First-principles data

r2SCAN meta-GGA run on orthorhombic Au₆Ag₅Cu (space group Immm, orthorhombic) finished: lattice parameter a = 4.069 Å, lattice parameter b = 8.146 Å, lattice parameter c = 12.26 Å, theoretical density = 14.59 g cm⁻³, ⟨d_NN⟩ = 2.829 Å, smallest interatomic separation = 2.804 Å
r2SCAN meta-GGA run on rhombohedral Ag₅Al₃ (space group R3m, rhombohedral), Si_Al (site 1 of 3), 1 in every 12 substituted finished: substitution energy = 0.61 eV
HSE06 hybrid DFT run on trigonal CsMnVCl₆ (space group P312, trigonal), (112̄0)-oriented surface, film thickness 12.6 Å finished: valence band maximum below the vacuum level = 7.40 eV
optB88-vdW run on orthorhombic Y₅Si₃ (space group Fmmm, orthorhombic), Al_Si (10-fold site), 1 in every 12 substituted (remark: doubtful: it includes the strain energy of another functional's geometry) finished: substitution energy = 0.66 eV
r2SCAN meta-GGA run on SrHf3N4 (space group P63/mmc), O substituting for N (6-fold site), 1 in 24 finished: lattice parameter a = 3.260 Å, lattice parameter c = 22.29 Å, ⟨d⟩ from the doped site to its 6 NNs = 2.396 Å, relative variation of the volume per atom = 0.230 %
r2SCAN meta-GGA run on orthorhombic SrAg₂GeS₄ (space group I222, orthorhombic), (001)-oriented surface, film thickness 7.6 Å finished: E_vac − E_CBM = 3.55 eV
PBEsol+SOC run on Ga2Al (space group P4/mmm), (001) surface, 18.4 Å film finished: electronic DOS in a window of about ±0.2 eV centered on the Fermi energy = 0.354 states/eV per atom
DFT (PBEsol) run on ZrAu2Al (space group Fm-3m), (110) surface, 4.6 Å film finished: electronic DOS in a window of about ±0.2 eV centered on the Fermi energy = 0.792 states/eV per atom
PET-OMAD-S (machine-learned potential) run on cubic LiScIrSb (space group F4̄3m, cubic), (110)-oriented surface, film thickness 6.8 Å finished: surface energy σ = 1.11 J/m^2
r2SCAN meta-GGA run on hexagonal Mg₄Zn₃ (space group P6₃/m, hexagonal), (0001)-oriented surface, film thickness 11.5 Å finished: ⟨d_NN⟩ = 2.765 Å, z_max − z_min of the slab's atomic positions = 9.906 Å, smallest interatomic separation = 2.698 Å
HSE06 hybrid DFT run on orthorhombic Ga₃AlP₂As₂ (space group Fmm2, orthorhombic), V_As⁰, vs. pure elements, 32 atoms/cell (remark: doubtful: it includes the strain energy of another functional's geometry) finished: formation energy E_f = 3.80 eV
vdW-DF3-opt1 run on NaBeP (space group P4/nmm), (100) surface, 7.5 Å film finished: E_vac − E_CBM = 2.67 eV
r2SCAN+rVV10 run on tetragonal Co₃Pd (space group I4/mmm, tetragonal), (100)-oriented surface, film thickness 7.2 Å finished: surface energy σ = 2.48 J/m^2
HSE06 hybrid DFT run on cubic Rb3Bi (space group Fm-3m) finished: mean atomic volume = 46.2 Å³/atom
r2SCAN meta-GGA run on trigonal HgSb₂ (space group P3̄m1, trigonal) finished: lattice parameter a = 4.260 Å, lattice parameter c = 5.699 Å
r2SCAN meta-GGA run on orthorhombic HfCrP (space group Pnma, orthorhombic), (001)-oriented surface, film thickness 11.2 Å (remark: doubtful) finished: workfunction = 3.98 eV